First-principles data

formula	symmetry	case	functional	mean distance to the nearest neighbour [Å]	distance between the film's outermost nuclei [Å]	shortest distance between two atoms [Å]
ordered Sc₀.₇₅In₀.₂₅N	P2₁/m	(010)-oriented surface, 6.5 Å slab	PBE	2.098	4.879	2.054